Simulation summary

crystal; space group; system; observed; theory; remark; result
Bi2TeO6; Ccce; -; -; EV93; -; "average high-frequency dielectric constant 5.559; static refractive index n(0) averaged over directions 2.358"
monoclinic K₂Li₄LaAcAs₄; C2/m, monoclinic; (001) in-plane biaxial strain of +1%; -; DFT (r2SCAN); -; "lowest zone-center optical phonon frequency (negative if imaginary) 67.70 1/cm; average high-frequency dielectric constant 7.692; static refractive index n(0) averaged over directions 2.773"
Ca6Si2SO; C2/m; -; -; BEEF-vdW; -; "reciprocal of the direction-averaged inverse hole effective mass 0.264 m₀; maximum zone-centre phonon frequency ω_max of the modelled cell 329.5 1/cm"
rhombohedral Mg₃ZnGe₂O₈; R3̄m, rhombohedral; -; -; DFT (r2SCAN); -; formation energy per atom -2.36 eV atom⁻¹
cubic Pd₂AgZn; Fm3̄m, cubic; under 8 GPa; -; BEEF-vdW; -; "density of states N(E) averaged over approximately E_F ± 0.2 eV 0.199 states/eV per atom; ⟨v_F⟩ 9.082 10⁵ m/s"
monoclinic Na₂Ga₂OSe₃; C2, monoclinic; uniaxial strain ε = -0.5% along [010]; -; DFT (r2SCAN); without LO-TO splitting; highest-frequency Γ mode without LO–TO splitting 623 1/cm
La2Ag6AlGa3; P-6m2; on the lattice of Sr2Ag6AlGa3; -; PET-OMat-S (machine-learned potential); -; lowest zone-center optical phonon frequency (negative if imaginary) 46.31 1/cm
rhombohedral CsNaH₂; R3m, rhombohedral; -; -; MACE-MPA-0 (machine-learned potential); -; mean atomic volume 22.0 Å³ per atom
tetragonal MgLu₃Y₂; P4/mmm, tetragonal; -; -; AM05+U; -; mean atomic volume 28.1 Å³ per atom
SrCa2S3; P-3m1; -; -; optB88-vdW; -; reciprocal of the direction-averaged inverse hole effective mass 0.497 m₀
monoclinic Au₃Sn₆BiSb₂; C2/m, monoclinic; uniaxial strain ε = +1.5% along [001]; -; PET-OMat-S (machine-learned potential); -; mean atomic volume 27.0 Å³ per atom
monoclinic RhCu₂Sn; C2/m, monoclinic; -; -; DFT-PBEsol; -; mean atomic volume 14.0 Å³ per atom
orthorhombic Ga₂AlBP₄; Amm2, orthorhombic; uniaxial strain ε = -4.5% along [010]; -; r2SCAN+D4; -; computed minimum direct band gap 0.967 eV
trigonal Mg₂Y₃Al; P3̄m1, trigonal; -; -; PET-OMAD-S (machine-learned potential); -; incompressibility 47 GPa
tetragonal BiNbO₄; I4₁/a, tetragonal; -; BiNbO4 (phase not stated): band gap = 3.5 eV; hybrid DFT (HSE06); -; computed electronic band gap 4.03 eV
Ta2TiCN2; Ama2; -; -; SevenNet-l3i5 (machine-learned potential); without LO-TO splitting; highest-frequency Γ mode without LO–TO splitting 751 1/cm